{"compound": "the reaction SiH* → H* + Si* on Mo(111)", "method": "harmonic transition-state theory on optB88-vdW//rev-vdW-DF2", "remark": "the same calculation in rev-vdW-DF2 missed its lab check on barriers", "200 °C forward rate constant, log10(k/s⁻¹)": 11.7, "300 °C forward rate constant, log10(k/s⁻¹)": 12.0, "400 °C forward rate constant, log10(k/s⁻¹)": 12.2, "log10 of the site-normalized backward rate constant in s⁻¹ at unit coverages, 300 °C": 7.8}
{"compound": "amorphous HfO2 with 6.7×10¹⁴ OH/cm²", "system": "bis(cyclopentadienyl)dimethylhafnium adsorbed on a full inhibitor layer of aniline (bound by aniline + OH* → C6H6N* + H2O; 4.2 per nm²), less one molecule per cell,, 1.19 nm² cell", "method": "transition-state theory on ωB97M-V//r2SCAN+rVV10", "remark": "not checked against measurements; one patch of a glass that a learned potential made; with estimated vibrations", "Arrhenius desorption activation energy of the intact molecule at 250 °C [eV]": 0.81, "log10 of the molecular desorption rate constant in s⁻¹ at 150 °C": 8.1, "log10 of the molecular desorption rate constant in s⁻¹ at 250 °C": 10.0, "log10 of the molecular desorption rate constant in s⁻¹ at 350 °C": 11.2}
{"compound": "gas-phase dissociative ionization e⁻ + AlCl3(NHMe2) → AlCl2(NHMe2)⁺ + Cl + 2 e⁻", "method": "PBE0-D3(BJ)//ωB97X-D3(BJ)", "remark": "not checked against measurements", "0 K thermochemical threshold energy [eV]": 11.20}
{"compound": "gaseous MoOCl(NEtMe)", "system": "name: chloro(ethylmethylamido)oxomolybdenum", "method": "PBE0-D3(BJ)//ωB97X-D3(BJ)", "remark": "not checked against measurements", "anion vertical electron detachment energy (VEDE) [eV]": 1.27}
{"compound": "two-atom system of uncharged H and Se in free space", "system": "lowest electronic state found", "method": "scalar-relativistic r2SCAN", "E_HOMO at R = 0.25 Å [eV]": -7.32, "E_HOMO at R = 0.3 Å [eV]": -7.30, "E_HOMO at R = 0.35 Å [eV]": -7.26, "E_HOMO at R = 0.4 Å [eV]": -7.18, "E_HOMO at R = 0.45 Å [eV]": -7.06, "E_HOMO at R = 0.5 Å [eV]": -6.93}
{"compound": "Ru(acac)2(CO) adsorbed on Ru(10-15)", "system": "acac: acetylacetonate", "method": "rev-vdW-DF2", "remark": "this method missed its lab check", "formation energy ΔE_f with respect to solid ruthenium and gaseous CH4, H2O and H2 [eV]": 7.95}
{"compound": "amorphous SiO2 with 4.1×10¹⁴ OH/cm²", "system": "reaction [C2H3O2]* + Mo(PhEt)2 → [C2H3O2]Mo(PhEt)* + PhEt (Mo(PhEt)2 = bis(ethylbenzene)molybdenum) at a full inhibitor layer of acetic acid (bound by AcOH + OH* → C2H3O2* + H2O; 3.4 per nm²), 1.45 nm² cell, gas at 10 Pa", "method": "transition-state theory on optB88-vdW//r2SCAN+rVV10", "remark": "not checked against measurements; one patch of a glass that a learned potential made; the separated products may be too high; the slab has a lower form; with estimated vibrations", "Arrhenius desorption energy E_des of the gaseous product, T = 250 °C [eV]": 0.61, "log10[k_des(product) (s⁻¹)] at 250 °C": 10.3}
{"compound": "amorphous Si3N4 with 4.3×10¹⁴ cm⁻² NH2 and 4.3×10¹⁴ cm⁻² NH", "system": "RuO4 adsorbed on a full inhibitor layer of butyltrihydroxysilane (bound by Si(nBu)(OH)3 + NH2* → SiC4H11O3* + NH3; 3.4 per nm²), less one molecule per cell,, 1.16 nm² cell, gas at 10 Pa", "method": "transition-state theory on HSE06-D3(BJ)//r2SCAN+rVV10", "remark": "not checked against measurements; one patch of a glass that a learned potential made; the reference layer relaxed to a lower form; the slab has a lower form; with estimated vibrations", "log10(θ) at adsorption-desorption equilibrium for the intact molecule, 250 °C, reactions ignored": -4.4}
{"compound": "the reaction Ti(N(CH3)2)2Cl2* + Al* → Ti(N(CH3)2)2Cl* + AlCl* on Al-terminated γ-TiAl(110)", "method": "rev-vdW-DF2", "remark": "this method missed its lab check", "transition-state energy relative to the separately adsorbed reactants [eV]": 0.42}
{"compound": "amorphous In-Zn oxide (In:Zn = 1:3)", "system": "O atom (bonded to 2 In and 2 Zn; 3.39 Å from the defect) at an O vacancy holding one H (charge -1; as H on metal; the missing O was bonded to 1 In and 3 Zn; nearest metals Zn at 1.5 Å, Zn at 1.8 Å, In at 2.0 Å, Zn at 2.5 Å and Zn at 3.1 Å)", "method": "HSE06 on r2SCAN geometries", "remark": "such values missed their lab check; a learned potential made the glass; it may ionize in a larger cell; metals trap two of the electrons, and in HSE06 such forms are almost never as stable as charge +1; the sign means little, as η is near 1", "C_Q(¹⁷O) [MHz]": 2.04}
{"compound": "Y-doped polar orthorhombic Hf0.5Zr0.5O2 (Pca2₁) with Y on 6.25% of cation sites and charge-compensating vacancies on 1.56% of O sites", "system": "(111) film at -2% biaxial strain, one quasi-random Hf15Zr15Y2O63 cell, uniform polarization reversal with the polar and spacer layers swapping roles", "method": "HSE06 on r2SCAN+rVV10 geometries", "remark": "not checked against measurements", "ferroelectric switching barrier [meV per formula unit]": 39.6}
{"compound": "the reaction RuCl4* + Al* → RuCl3* + AlCl* on Al-terminated RuAl(100)", "method": "harmonic transition-state theory on r2SCAN+rVV10//rev-vdW-DF2", "remark": "the same calculation in rev-vdW-DF2 missed its lab check on barriers; a bond is so stretched that an adsorbate may be little more than its pieces; the saddle is only one stage's, and another may be higher; DFT didn't follow the whole path", "log10 of the site-normalized backward rate constant in s⁻¹ at unit coverages, 300 °C": 7.4}
{"compound": "interstitial H near the interface of amorphous SiO2 on amorphous InGaZnO4 (model 2)", "system": "5.0 Å into the amorphous SiO2 from interface 2, bonded to 1 O at charge +1, bonded to 1 Si at charge -1", "method": "TASK", "remark": "one site in one model; a metastable level in HSE06; the same calculation in HSE06 missed its lab check", "(0/-1) charge transition level above the VBM of amorphous InGaZnO4 [eV]": 0.88}
{"compound": "nickel monoaluminide", "space_group": "Pm-3m", "system": "freestanding 1.29-nm-thick (100)-oriented thin film, 9 atomic layers, both faces Al-terminated, with 6.1 H atoms/nm² adsorbed in an ordered layer on the top face, 300 K, current along [010]", "method": "RPBE on rescaled r2SCAN geometries", "remark": "not checked against measurements", "conductance per unit width in the ballistic limit [G₀/nm]": 14.1, "ballistic conductance normalised to cross-sectional area [×10¹⁵ S/m²]": 0.830, "ballistic conductance per unit area relative to bulk": 0.860, "σ/σ_bulk (same constant τ)": 0.776, "ballistic conductance relative to the clean film along the same crystal direction": 0.869}
{"compound": "gas-phase dissociative electron attachment e⁻ + ZnMe(nPr) → Zn(nPr)⁻ + CH3", "method": "B2GP-PLYP-D3(BJ)//ωB97X-D3(BJ)", "remark": "not checked against measurements", "0 K thermochemical threshold energy [eV]": 2.22}
{"compound": "clean Si(001)-(2×1)", "system": "reaction AsH3(g) → AsH2* + H* (dissociative adsorption; AsH2 goes to the Si atom and H to the Ge atom) at the two atoms of one dimer (bare Si and bare Ge), 2.36 nm² cell", "method": "RPBE//r2SCAN+rVV10", "remark": "not checked against measurements", "precursor-state adsorption energy before reaction (negative = bound) [eV]": -0.47, "overall reaction energy, from the separated reactants to the product [eV]": -1.36}
{"compound": "wurtzite GaN with In on 41.7% of the cation sites", "system": "stress-free, one quasi-random Ga28In20N48 cell, uniform polarization reversal through the layered hexagonal structure", "method": "r2SCAN+rVV10", "remark": "not checked against measurements", "ferroelectric switching barrier [meV per formula unit]": 397.8, "end-point energy difference of the switching path (final minus initial) at fixed dopant arrangement [meV per formula unit]": -0.4, "spontaneous polarization P_s (half the switched charge along c) [μC/cm2]": 121.8}
{"compound": "4H-SiC", "space_group": "P63mc", "system": "F on C's site, 4H polytype, charge 0, Cs symmetry, atom: the defect's F, with 1 Si as neighbours", "method": "r2SCAN", "Einstein frequency along the stiffest axis (all other atoms fixed) [1/cm]": 538, "second-highest vibrational wavenumber from the single-atom partial Hessian (all other atoms frozen) [1/cm]": 265, "lowest principal Einstein frequency of the atom with the rest of the lattice held fixed [1/cm]": 237}
{"compound": "gas-phase dissociation Al(allyl)2 → Al(allyl) + allyl", "method": "CCSD(T)//ωB97X-D3(BJ)", "remark": "not checked against measurements", "D_0 [eV]": 1.17}
{"compound": "reaction Ni(CH2CHCH2)2(g) + SiH3CH3(g) → NiSi(s) + 7/2 C2H2(g) + 9/2 H2(g)", "method": "optB88-vdW//rev-vdW-DF2", "remark": "this method missed its lab check, putting depositions too far uphill", "electronic energy of reaction [eV]": 6.96, "Δ_rG at 200 °C, p_i = 1 bar for every gas [eV]": 2.31, "Δ_rG at 300 °C, p_i = 1 bar for every gas [eV]": 1.52, "Δ_rG at 400 °C, p_i = 1 bar for every gas [eV]": 0.71}
{"compound": "gaseous RuOF2⁺", "system": "quartet, cation of: difluorooxoruthenium", "method": "ωB97M-V//ωB97X-D3(BJ)", "remark": "a ground state's spin is unsure", "electronic energy difference E(doublet) − E(quartet) [eV]": -0.04}
{"compound": "the gas-phase ion-pair formation e⁻ + PtF3 → PtF2⁺ + F⁻ + e⁻", "method": "CCSD(T)//ωB97X-D3(BJ)", "remark": "not checked against measurements", "0 K thermochemical threshold energy [eV]": 10.38}
{"compound": "Ga2O3 with an amorphous structure", "system": "O atom (bonded to 3 Ga; 2.55 Å from the defect) at an O vacancy holding one H (charge -1; as H on metal; the missing O was bonded to 3 Ga; nearest metals Ga at 1.6 Å, Ga at 1.6 Å, Ga at 2.1 Å, Ga at 3.3 Å and Ga at 3.4 Å)", "method": "LAK on r2SCAN geometries", "remark": "such values missed their lab check; a learned potential made the glass; metals trap two of the electrons, and in HSE06 such forms are almost never as stable as charge +1; the sign means little, as η is near 1", "C_Q(¹⁷O) [MHz]": -4.96}
{"compound": "perovskite-phase SrTiO3", "system": "(110) film clamped to the lattice of SrMoO3, space group P1", "method": "HSE06 on r2SCAN+rVV10 geometries", "remark": "not checked against measurements; its symmetry isn't settled", "computed energy gap [eV]": 3.6}
{"compound": "BuSH adsorbed on bare monoclinic WO3(001)", "system": "coverage 0.92 per nm², intact", "method": "RPBE-D3//r2SCAN+rVV10", "remark": "not checked against measurements", "E_ad (negative values indicate attraction to the surface) [eV]": -1.10}
{"compound": "zinc-blende gallium(III) arsenide", "system": "substitutional Zn on the Ga site (Zn_Ga)", "expt.": "GaAs (F-43m): defect level above the valence band 0.032 eV (for Zn, acceptor, Ga site); GaAs (zincblende, F-43m): defect level above the valence band 0.031 eV (for Zn, acceptor)", "method": "DD-RSH-CAM + a hydrogenic model with r2SCAN's band mass", "remark": "spin-orbit coupling matters here, and is left out; this method missed its lab check", "ε(0/-1) − E_v [eV]": 0.03, "E_c − ε(0/-1) [eV]": 1.54}
{"compound": "two-atom system of uncharged Kr and In in free space", "system": "lowest electronic state found, positive if the In end is positive", "method": "scalar-relativistic r2SCAN", "dipole moment μ at an interatomic distance of 3.5 Å [D]": -0.59}
{"compound": "p(2×2) asymmetric-dimer reconstruction of clean Ge(100)", "system": "C atom (in C9H24HfN3; bonded to 3 H and N; one of 3 alike) of the adsorbed product of the step Hf(NEtMe)4 → Hf(NEtMe)3* + NEtMe*, coverage 0.78 per nm²", "method": "r2SCAN ΔSCF on r2SCAN+rVV10 geometries", "remark": "its lab check passed, but had no case like this; the product may have lower forms", "E_B(C 1s) (adsorbate-free surface E_vac = 0, calibrated to one experimental line) [eV]": 290.55}
{"compound": "TiN(001)–amorphous ZrO2–TiN(001) junction", "system": "O atom (bonded to 3 Zr at 2.06 to 2.21 Å; 4.3 Å into the amorphous ZrO2 from the electrode's outer plane) in a stack", "method": "r2SCAN ΔSCF", "remark": "atoms' shifts narrowly missed their lab check; one small model of the interface; the stack has a lower, rebuilt form; the oxide's binding energies are probably too high", "binding energy of the oxygen 1s core level from the Fermi energy, calibrated using one experimental line [eV]": 530.97}
{"compound": "the aqueous reaction Si(CH3)3(OSiF3) + H3PO4 → Si(OH)(CH3)3 + SiF3(OP(O)(OH)2)", "system": "undissociated molecules at 1 mol/L in pure water, no explicit solvent", "method": "PBE0-D3(BJ)/SMD//B3LYP-D4", "remark": "checked against only a few measurements", "ΔG_rxn at 25 °C [kJ mol⁻¹]": 37.1}
{"compound": "wurtzite GaN alloyed with Zn and Mo at 6.25% and 2.08% of the cation sites, respectively", "system": "stress-free, one quasi-random Ga44Zn3MoN48 cell", "method": "LDA", "remark": "not checked against measurements", "static dielectric constant perpendicular to c at fixed strain": 10.53, "κ_33 (static, fixed strain)": 12.14}
{"compound": "amorphous In-Ga oxide (In:Ga = 1:2)", "system": "Ga atom (neighbours O at 1.87, 1.90, 1.93, 1.98 and 2.02 Å; nearest metal Ga at 2.86 Å; 4.14 Å from the defect) at an O vacancy (charge +1; the missing O was bonded to 2 Ga; nearest metals Ga at 1.7 Å, Ga at 1.9 Å, Ga at 2.6 Å, In at 3.3 Å and In at 3.6 Å)", "method": "r2SCAN", "remark": "a learned potential made the glass; this form is never the stable one in HSE06", "local s spin magnetization inside the PAW sphere [electrons]": 0.002, "p-orbital spin population in the atom's PAW sphere [electrons]": 0.002, "d-orbital spin population in the atom's PAW sphere [electrons]": 0.002}